(10-10)-oriented AlN surface, otherwise free of adsorbates, reaction SiH3* → SiH2* + H* (decomposition of an adsorbed fragment; the group's H moves to a surface Al atom that is three or more bonds from its site, and its Si atom bonds to a surface N atom that is two bonds from its site) at two bonded surface atoms (Al-H and N-SiH3), A_cell = 1.23 nm² by RPBE//r²SCAN+rVV10 (remark: not checked against measurements) -> ΔEr 0.91 eV
reaction Ti(N(CH3)2)2Cl2* + SiCl3* → Ti(N(CH3)2)2Cl* + SiCl4* on Si-terminated C49-TiSi2(021) (axes a < c < b) by optB88-vdW//rev-vdW-DF2 (remark: this method puts whole depositions too far uphill) -> reaction energy with each species adsorbed separately 0.79 eV
cyclo[C(CH3)CH2CH2CHCH]* → MeCpH* + H* on Rh(100), MeCpH: 1-methylcyclopentadiene by rev-vdW-DF2 (remark: not checked against measurements) -> reaction energy with each species adsorbed separately -0.48 eV
reaction Zr(CH3)2Cp2* + H* → Zr(CH3)2(Cp)* + CpH* on Si-terminated ZrSi2(021) (axes c < a < b) by RPBE//rev-vdW-DF2 (remark: this method puts whole depositions too far uphill) -> reaction energy with each species adsorbed separately 0.36 eV
loss of SiCl2 from cyclo[C(CH2CH3)(SiCl2)CHCHCHCH](a) to give EtCp(a) + SiCl2(a) on CoSi2 (Co/Si-terminated (110) surface) by optB88-vdW//rev-vdW-DF2 (remark: not checked against measurements) -> reaction energy with each species adsorbed separately 0.05 eV
elementary step CCHCHCC* + * → CCHCHC* + C* on Ir(100) by optB88-vdW//rev-vdW-DF2 (remark: not checked against measurements) -> reaction energy with each species adsorbed separately -0.30 eV
the reaction CH2CO* → CHCO* + H* on Cu(111) by r²SCAN+rVV10//rev-vdW-DF2 (remark: not checked against measurements) -> reaction energy with each species adsorbed separately -0.32 eV
surface-chlorinated rutile-type TiO2(110) with Cl areal densities of 2.6 nm⁻² (terminal) and 2.6 nm⁻² (bridging), etch step *TiCl2 + *O + HF(g) + H2O(g) → *TiCl2-F + *O-H + H2O(g), where F is shared with Ti (HF splitting its H-F bond over TiCl2 and O, with H2O as the proton's relay), Ti–O = 1.83/1.84/1.96/2.01 Å and Ti–Cl = 2.47/2.50 Å for one Ti of the site before the step, 1.15 nm² supercell by RPBE//r²SCAN+rVV10 (remark: not checked against measurements; includes the strain of a crowded layer; other bonds change too; sensitive to the slab's thickness; the product isn't quite the equation's) -> net reaction energy including product desorption, relative to the separated reactants 0.23 eV, ΔE from separated reactants to adsorbed products, prior to desorption -0.13 eV, desorption energy of the volatile product 0.36 eV
CH2NH2(ads) → CH2(ads) + NH2(ads) on NiSi(010) (Ni–Si termination, axis order b < a < c) by RPBE//rev-vdW-DF2 (remark: not checked against measurements) -> reaction energy with each species adsorbed separately -0.45 eV
*RuF5 + *AlH2 → *RuF4 + *AlH2F on the mixed Al/Ru-terminated RuAl(110) surface by RPBE//rev-vdW-DF2 (remark: this method puts whole depositions too far uphill) -> reaction energy with each species adsorbed separately -2.60 eV
decomposition of *CHNC to *CH and *CN over ScSi(010) terminated by both Sc and Si (lattice constants c < a < b) by RPBE//rev-vdW-DF2 (remark: not checked against measurements) -> reaction energy with each species adsorbed separately -1.15 eV
the reaction CH3C(CH3)NCCH3* → CH3C(CH2)NCCH3* + H* on Al/Cu-terminated θ-CuAl2(101) by RPBE//rev-vdW-DF2 (remark: not checked against measurements) -> reaction energy with each species adsorbed separately 0.30 eV
reaction HfCpCl3* + SiH3* → HfCpCl2* + SiH3Cl* on Si-terminated HfSi(210) (axes b < c < a) by r²SCAN+rVV10//rev-vdW-DF2 (remark: this method puts whole depositions too far uphill) -> reaction energy with each species adsorbed separately 0.10 eV
SiH(a) → H(a) + Si(a) on the Ru(0001) surface predosed with fluorine to a coverage of 11.8 atoms/nm², slab cell with a surface area of 1.02 nm² by optB88-vdW//rev-vdW-DF2 (remark: not checked against measurements; an adsorbed state may be short-lived) -> reaction energy with each species adsorbed separately 0.17 eV
the reaction Hf(MeCp)* → Hf(cyclo[C(CH2)CHCHCHCH])* + H* on Hf/N-terminated HfN(100) by rev-vdW-DF2 (remark: this method puts whole depositions too far uphill) -> reaction energy with each species adsorbed separately -0.35 eV
the reaction CH3CH(CH2)CH3* → CH3C(CH2)CH3* + H* on Al/Cu-terminated η2-CuAl(001) (axes b < c < a) by RPBE//rev-vdW-DF2 (remark: not checked against measurements) -> reaction energy with each species adsorbed separately 0.48 eV
α-cristobalite SiO2(101) with 4.9 single silanols per nm², reaction O-Zr(C5H5)(NMe2)2* + OH → O-Zr(C5H5)(NMe2)(NMeCH2)* + H2O (hydrogen abstraction by a radical; following O-H* + ZrCp(NMe2)3 → O-Zr(C5H5)(NMe2)2* + HNMe2; the grafted Zr is bonded to one O of the surface), 1.63 nm² cell by RPBE//r²SCAN+rVV10 (remark: not checked against measurements) -> energy of the separated products relative to the separated reactants -1.37 eV
H/Si(110) at a coverage of one H on every top-layer Si atom, etch step (*Si)(*SiH)2SiF + F(g) → (*SiH)2SiF2 + *Si• (F• breaking the Si-Si back bond), A_cell = 1.25 nm² by rev-vdW-DF2//r²SCAN+rVV10 (remark: not checked against measurements) -> relative energy of the product (separated reactants = 0) -3.80 eV
porous OSG low-k dielectric (SiCOH) with Si:CH3 = 3:2 (represented by Si27C18O45H54), reaction Si-CH3 + H2S → Si-SH + CH4 of one molecule with one Si-CH3 bond, at one 1.84 Å bond picked as typical, with the attacked Si bonded to O at 1.62, O at 1.62, O at 1.64 and C at 1.84 Å, and the leaving C to H at 1.09, H at 1.09, H at 1.10 and Si at 1.84 Å at angles of 111°, 111° and 111° to the bond by r²SCAN on r²SCAN+rVV10 geometries (remark: the same calculation in r2SCAN+rVV10 missed its lab check on reaction energies; the glass is a bond-switching model) -> ΔE_rxn (vs. free molecule + empty glass, by-product removed to the gas phase, negative = favourable) -0.63 eV
reaction H2* + Cl* → HCl* + H* on Si-terminated NiSi2(111) precovered with 9.5 Cl per nm², slab cell with a surface area of 1.15 nm² by optB88-vdW//rev-vdW-DF2 (remark: not checked against measurements; the surface itself rearranges) -> reaction energy with each species adsorbed separately 0.04 eV
reaction SiI2N(CH3)2* → N(CH3)2* + SiI2* on Mo/Si-terminated tetragonal MoSi2(110) by RPBE//rev-vdW-DF2 (remark: not checked against measurements; an adsorbate has partly split) -> reaction energy with each species adsorbed separately 0.69 eV
dissociation of adsorbed CH3OH into adsorbed CH3O and H on PF3-precovered Mo(110) (3.6 PF3 per nm²), slab cell with a surface area of 1.12 nm² by rev-vdW-DF2 (remark: not checked against measurements) -> reaction energy with each species adsorbed separately -1.40 eV
Co(PF3)4* dissociation into Co(PF3)3* and PF3* on Co(0001) by rev-vdW-DF2 (remark: this method puts whole depositions too far uphill; a bond is so stretched that an adsorbate may be little more than its pieces; a ligand is bound by another atom than usual) -> reaction energy with each species adsorbed separately -1.74 eV
the reaction SiH3Cl* → SiH3* + Cl* on Ru/Si-terminated CsCl-type RuSi(110) precovered with 12.3 F per nm², 0.97 nm² cell by rev-vdW-DF2 (remark: not checked against measurements; the surface itself rearranges; the layer rearranges into a lower form than its reference; an adsorbed state may be short-lived; it may split as it lands; the layer has a lower arrangement that the search missed; may include a further rebuilding of the surface) -> reaction energy with each species adsorbed separately 0.33 eV
a-SiBCN containing 8 at.% H (Si28B24N54C8H10 cell), reaction B-N + HBr → B-Br + H-N of one molecule with one B-N bond, one site picked for a low TS, d(B–N) = 1.45 Å, CN(attacked B) = 3 N, CN(leaving N) = 1 H + 2 B, angles to the bond at N = 104°, 118° by PBE0-D3(BJ) on r²SCAN+rVV10 geometries (remark: the same calculation in r2SCAN+rVV10 missed its lab check on reaction energies; the glass is a bond-switching model; this glass's gap and easiest reactions may be those of defects; the molecule splits at another bond first; the attacked bond doesn't fully break) -> overall reaction energy from the free gas molecule and guest-free glass to the product (negative if downhill) -1.84 eV
the reaction Al(CH2CHCH2)(CH3)2* → Al(CH2CHCH2)(CH3)* + CH3* on Al-terminated Ni2Al3(10-11) by rev-vdW-DF2 (remark: this method puts whole depositions too far uphill) -> reaction energy with each species adsorbed separately -0.33 eV
the reaction Ta(HN(CH3)2)(N(CH3)2)3N* → Ta(N(CH3)2)3N* + HN(CH3)2* on N-terminated ε-TaN(10-11) by optB88-vdW//rev-vdW-DF2 (remark: this method puts whole depositions too far uphill) -> reaction energy with each species adsorbed separately -1.61 eV
Si-rich a-SiN:H with 13 at.% H (Si52N56H16 model), reaction Si-H + NH3 → Si-NH2 + H2 of one molecule with one Si-H bond, attacked Si[1H, 2N, 1Si] on a typical 1.49 Å bond, leaving H[1Si] by r²SCAN on r²SCAN+rVV10 geometries (remark: the same calculation in r2SCAN+rVV10 missed its lab check on reaction energies; the glass is a bond-switching model) -> ΔE_rxn (vs. free molecule + empty glass, by-product removed to the gas phase, negative = favourable) -0.42 eV
H/Ge(110) surface, H-covered everywhere but the reaction site, reaction CH3* + H* → CH4(g) (recombinative desorption) at two top atoms that face each other across a trough (Ge-CH3 and Ge-H), in-plane supercell area 1.36 nm² by rev-vdW-DF2//r²SCAN+rVV10 (remark: not checked against measurements; a state with two lone dangling bonds may have a lower, spin-polarized form) -> ΔE to the non-interacting products (reaction energy) 1.04 eV, reaction energy ΔE before by-product desorption, products adsorbed 0.95 eV, desorption energy of the gas-phase product 0.10 eV
amorphous-phase CaMgSi2O6, reaction Ca-O + HF → Ca-F + H-O of one molecule with one Ca-O bond, attack at Ca in 7-fold O coordination, breaking a typical 2.43 Å bond to O, which has 1 Si and 3 Ca nearest neighbors and bond angles of 105°, 110° and 117° with that bond by rev-vdW-DF2 on r²SCAN+rVV10 geometries (remark: the same calculation in r2SCAN+rVV10 missed its lab check on reaction energies; a learned potential made the glass; other bonds change too; the search is unsure in glasses with a metal) -> overall reaction energy from the free gas molecule and guest-free glass to the product (negative if downhill) -0.01 eV
amorphous Si3N4 with 4.3 F and 4.3 NH per nm², etch step (*N)2(*NH)SiF + COF2(g) → (*N)2SiF2 + *NH(COF) (COF2 breaking the Si-N back bond (to *NH)), at the Si that starts bonded to F at 1.59, N at 1.69, N at 1.80 and N at 1.84 Å, whose 1.69 Å bond breaks, 1.16 nm² cell by r²SCAN+rVV10 (remark: not checked against measurements; its edge-sharing tetrahedra may be unusually reactive; one patch of a glass that a learned potential made; one site of one small amorphous model; other bonds change too; the path runs on past a lower adduct; the surface is metastable, as it has a lower form) -> relative energy of the product (separated reactants = 0) 0.67 eV
borosilicate glass (BSG) with 4 B atoms per 15 Si atoms (Si30B8O72 cell), reaction B-O + HCl → B-Cl + H-O of one molecule with one B-O bond, 3 typical bonds, averaged by r²SCAN+rVV10 (remark: this method missed its lab check on reaction energies; the glass is a bond-switching model; at some sites the attacked bond doesn't fully break) -> overall reaction energy from the free gas molecule and guest-free glass to the product (negative if downhill) 0.52 eV